| formula | symmetry | system | functional | result |
|---|---|---|---|---|
| BaLa2O4 | Cmcm | - | r2SCAN+rVV10 | theoretical band gap 3.02 eV |
| Al2 Se2 Te1 | I41md, tetragonal | uniaxial strain ∥ [100]: -1.5% | DFT (r2SCAN) | lowest zone-centre optic mode frequency (negative when imaginary) 50.42 cm-1; average electronic part of the relative permittivity 5.365; directionally averaged long-wavelength refractive index 2.316 |
| Mg2Hg2Se3Te | R3m | - | rev-vdW-DF2 | theoretical band gap 0.00 eV |
| MgGa2O4 | Cmcm | - | DFT (r2SCAN) | E_f -2.27 eV/atom |